DFT results

Q: What does r²SCAN give for the (130) surface of Hf3Ni2Si3 (Cmcm) (no spin)?
A: The surface energy per unit area is 2.10 J/m2.

Q: What does r²SCAN give for a (001)-oriented surface of HfZrSb (Pnma, #62)?
A: The surface energy per unit area is 1.49 J/m2.

Task: estimate the r2SCAN+U result for a (011)-oriented surface of Bi4Cu3V2O14 (P-1, #2).
Answer: surface energy per unit area 0.65 J/m2

Q: What does r²SCAN give for a (10-11)-oriented surface of Er3GeN2 (P63/mmc, #194)?
A: The surface energy per unit area is 1.46 J/m2.

Task: estimate the r²SCAN result for a (101)-oriented surface of Sr2Cu3O5 (Cmmm, #65).
Answer: surface energy per unit area 1.03 J/m2

Q: What does r²SCAN give for a (02-21)-oriented surface of NiRh3Cd2 (R-3m, #166) (ISPIN = 1)?
A: The surface energy per unit area is 1.64 J/m2.

Q: What does r²SCAN give for a (01-12)-oriented surface of PrMg2Ni9 (R-3m, #166)?
A: The surface energy per unit area is 1.89 J/m2.

Task: estimate the r2SCAN+D4 result for a (112)-oriented surface of AgAuCl4 (C2/c, #15).
Answer: surface energy per unit area 0.22 J/m2

Q: What does r²SCAN give for a (101)-oriented surface of Ru2WSi (P4/mmm, #123) (remark: perhaps lowered by a distortion)?
A: The surface energy per unit area is 2.71 J/m2.

Q: What does r²SCAN give for a (11-1)-oriented surface of PbTiO4 (P2/c, #13)?
A: The surface energy per unit area is 0.93 J/m2.

Task: estimate the r²SCAN result for the (02-21) surface of Sr3Mg8Sc(PO4)8 (P3).
Answer: surface energy per unit area 0.60 J/m2

Task: estimate the r²SCAN result for the (211) surface of SmNi2Sn2 (P4/nmm) (no spin).
Answer: surface energy per unit area 1.31 J/m2

Q: What does LDA give for a (10-10)-oriented surface of Ti3SnC2 (P63/mmc, #194)?
A: The surface energy per unit area is 2.19 J/m2.

Task: estimate the r²SCAN result for a (102)-oriented surface of LiSrBi (Pnma, #62).
Answer: surface energy per unit area 0.62 J/m2

Q: What does r²SCAN give for a (001)-oriented surface of WCr2 (I4/mmm, #139) (ISPIN = 1)?
A: The surface energy per unit area is 4.02 J/m2.

Q: What does r2SCAN+rVV10 give for a (10-2)-oriented surface of Te17Se12 (P1, #1) (remark: perhaps lowered by a distortion)?
A: The surface energy per unit area is 0.27 J/m2.

Q: What does GGA-PBEsol give for a (100)-oriented surface of SrRh3P2 (C2/m, #12)?
A: The surface energy per unit area is 1.35 J/m2.

Q: What does r2SCAN+rVV10 give for a (110)-oriented surface of Cd4Te3Se (I-42m, #121)?
A: The surface energy per unit area is 0.39 J/m2.

Q: What does r²SCAN give for a (311)-oriented surface of Mg4Ga8Sn4AsN15 (Cm, #8) (remark: may be polar)?
A: The surface energy per unit area is 1.53 J/m2.

Task: estimate the r²SCAN result for the (100) surface of ZrFeIr (Imma).
Answer: surface energy per unit area 2.41 J/m2

Task: estimate the r2SCAN+rVV10 result for a (102)-oriented surface of SnGe3 (P-4m2, #115).
Answer: surface energy per unit area 1.06 J/m2

Task: estimate the r2SCAN+rVV10 result for a (001)-oriented surface of SrZrTe3 (Pnma, #62).
Answer: surface energy per unit area 0.47 J/m2

Task: estimate the r2SCAN+rVV10 result for the (11-22) surface of KZnAs (P63/mmc).
Answer: surface energy per unit area 0.65 J/m2

Task: estimate the GGA-PBEsol result for a (130)-oriented surface of Nb4AlC2 (Cmcm, #63).
Answer: surface energy per unit area 2.33 J/m2